DFT results

compound; symmetry; case; functional; result
CaNi15Zn24; P-1; (001) face, slab: large; DFT-r2SCAN; "adsorption energy of C by r2SCAN 2.91 eV; adsorption energy of O by r2SCAN -0.72 eV; adsorption energy of C less that of O by r2SCAN 3.63 eV"
Chevrel-phase YMo6S8; R-3; (11-20) surface, slab: large; DFT-r2SCAN; adsorption energy of C by r2SCAN 3.40 eV
Cu2AuBe2; I4/mmm; (110) surface, slab: large; DFT-r2SCAN; "adsorption energy of C by r2SCAN 2.97 eV; adsorption energy of CO by r2SCAN -0.91 eV; adsorption energy of C less that of CO by r2SCAN 3.88 eV"
Co24Pt5; I-43m; (100) face; DFT-r2SCAN; "adsorption energy of C by r2SCAN 2.14 eV; adsorption energy of CH3 by r2SCAN 0.02 eV; adsorption energy of C less that of CH3 by r2SCAN 2.12 eV"
Cu2AuZn2; I4/mmm; (110) face, slab: large; DFT-r2SCAN; "adsorption energy of C by r2SCAN 3.36 eV; adsorption energy of CO by r2SCAN -0.75 eV; adsorption energy of C less that of CO by r2SCAN 4.11 eV"
Pt2SbTe3; P-3m1; (0001) face, slab: large; DFT-r2SCAN; "adsorption energy of C by r2SCAN 4.85 eV; adsorption energy of CH3 by r2SCAN 0.55 eV; adsorption energy of C less that of CH3 by r2SCAN 4.30 eV"
Nb2MoGe2; P4/mbm; (211) face, slab: large; DFT-r2SCAN; "adsorption energy of C by r2SCAN 1.38 eV; adsorption energy of O by r2SCAN -2.16 eV; adsorption energy of C less that of O by r2SCAN 3.54 eV"
MoSi2; Pnma; (102) face, slab: large; DFT-r2SCAN; "adsorption energy of C by r2SCAN 2.03 eV; adsorption energy of O by r2SCAN -1.05 eV; adsorption energy of C less that of O by r2SCAN 3.08 eV"
TiRu4Si3; Im-3m; (211) face, slab: large; DFT-r2SCAN; "adsorption energy of C by r2SCAN 2.08 eV; adsorption energy of O by r2SCAN -1.12 eV; adsorption energy of C less that of O by r2SCAN 3.21 eV"
Rb4Ir4Pt4Ge3SiAs4; C2; (010) face, slab: large; DFT-r2SCAN; adsorption energy of C by r2SCAN 4.11 eV
L10 NiZn; -; (101) face, slab: large; DFT-r2SCAN; "adsorption energy of C by r2SCAN 2.82 eV; adsorption energy of O by r2SCAN 0.25 eV; adsorption energy of C less that of O by r2SCAN 2.57 eV"
Pt2Ga3Al; Pn-3m; (111) surface, slab: large; DFT-r2SCAN; "adsorption energy of C by r2SCAN 4.22 eV; adsorption energy of CH3 by r2SCAN 0.34 eV; adsorption energy of C less that of CH3 by r2SCAN 3.88 eV"
Mn2Ni3Ga; C2/m; (100) surface, slab: large; DFT-r2SCAN; "adsorption energy of C by r2SCAN 1.90 eV; adsorption energy of O by r2SCAN -0.47 eV; adsorption energy of C less that of O by r2SCAN 2.37 eV"